formula, symmetry, system, theory, remark, result
PbSe, -, "(110) film, about 13 Å thick, with Ge for the outermost Pb", rev-vdW-DF2, -, conduction band minimum below the vacuum level 4.94 eV
GeC, "P-6m2, no. 187", "free-standing 2D crystal, layer count 1", HSE06@PBE, -, conduction band minimum below the vacuum level 2.42 eV
D011 NiAl3 (010) surface, -, slab thickness = 11.0 Å, DFT-PBEsol, -, D(E) averaged from about 0.2 eV below to about 0.2 eV above EF 0.349 states/eV per atom
AcH2, "Fm-3m, no. 225", -, AM05, -, D(E) averaged from about 0.4 eV below to about 0.4 eV above EF 0.296 states/eV per atom
ZrSnS4, "P2/m, no. 10", "free-standing 2D crystal, layer count 1", rVV10, -, cleavage energy 0.35 J m-2
BiSb3S3Te3, Cm, "sheet, 1 layer", HSE06@PBE, doubtful, conduction band minimum below the vacuum level 4.75 eV
ReSTe, F-43m, -, DFT-PBEsol, doubtful: the gap is so narrow that the bands may be crossed or inverted, theoretical VBM–CBM gap 0.08 eV
ReAg2Cl6, "R-3, no. 148", "neutral Re vacancy, periodic cell with 36 atoms", r2SCAN+rVV10, -, theoretical largest spacing between adjacent energy levels near the Fermi level 0.423 eV; theoretical electronic gap between occupied and empty levels 0.000 eV
TaNbC2, P-6m2, "(11-20) surface, 11.0 Å film", DFT (LDA), -, D(E) averaged from about 0.2 eV below to about 0.2 eV above EF 0.326 states/eV per atom
KF, -, "(110) thin film, with a thickness of about 11 Å", DFT-HSE06, -, ionization potential (IP) 7.11 eV
KLaTi2O6, P4/mmm, "Sb substituting for Ti, 25% Sb", DFT-HSE06, -, theoretical largest spacing between adjacent energy levels near the Fermi level 3.495 eV; theoretical electronic gap between occupied and empty levels 0.000 eV
Na4SnO4, "P-1, no. 2", "neutral Sn vacancy, pure-element reservoirs, 36-atom supercell", DFT-PBEsol, -, E_form 10.61 eV
GeBi2Sb2S7, "P3m1, no. 156", "neutral Ge-on-S antisite (site 7 of 7), periodic cell with 36 atoms", DFT-HSE06, -, theoretical electronic gap between occupied and empty levels 0.144 eV
MgCdZn2S4 (11-20) surface, "P3m1, no. 156", slab thickness = 5.9 Å, PET-MAD-S 1.6 (machine-learned potential), -, surface energy per unit area 0.52 J m-2
ScAlO3 (11-20) surface, "R3c, no. 161", slab thickness = 10.2 Å, DFT-PBEsol, -, ionization potential (IP) 6.74 eV
Pt5Al3, "Pbam, no. 55", "Zn incorporated on the Al sublattice (next to 4 Al and 8 Pt), sublattice concentration 1/12", DFT-PBEsol, -, cell length a 5.410 Å; length of lattice vector b 10.75 Å; unit-cell parameter c 3.949 Å; average bond length at the dopant site (12 nearest neighbors) 2.732 Å; relative change in mean atomic volume -0.160 %